Simulation summary

PET-OMAD-S (machine-learned potential) gives Al₂ScB₅P₈ (Cm, monoclinic) a volume of 14.6 A^3/atom. SCAN predicts that Na2AuNbO4 (P-6m2) (remark: doubtful: the k-mesh, or the interpolation on it, may be too coarse) has a density of states within about 0.2 eV of the Fermi energy of 0.153 states/eV per atom.